Computed values

r2SCAN+rVV10 run on Fm-3m Ac(100) on F-43m AlSb(100) (remark: this method failed a lab check: work of separation) finished: work of separation = 2.38 J/m²
r2SCAN+rVV10 run on Pnma Sr2Ge (100) on top of Pnma SrCaSn (100) finished: work of separation = 1.46 J/m², shortest distance across = 3.12 Å, interface dipole = -0.175 eV
r2SCAN+rVV10 run on I41/amd YPO4(100) on Cmcm BaZnOS(110) finished: work of separation = 1.02 J/m², shortest distance across = 2.00 Å, interface dipole = 0.695 eV
r2SCAN+rVV10 run on I41/a CaZnF4 (001) on top of Fd-3m Gd2Ti2O7 (100) finished: work of separation = 1.18 J/m², shortest distance across = 1.87 Å, interface dipole = 0.167 eV